Calculated properties

CdHg2Zn2Se5 in R3m, (11-20) surface, 8.4 Å film by DFT-HSE06 => theoretical minimum vertical band gap 1.891 eV
tetragonal MoTi4N4 in I4/m, (100) surface, t_film = 9.9 Å by DFT-r2SCAN => workfunction 2.94 eV